First-principles data

ZrLa2Ca (P-3m1)
functional: r²SCAN
density of states within about 0.2 eV of the Fermi level: 1.173 states/eV per atom
mean Fermi velocity: 2.873 10⁵ m/s

GaAlCO (P3m1), +2.4% uniaxial strain along [0001]
functional: LAK
density of states within about 0.2 eV of the Fermi level: 0.051 states/eV per atom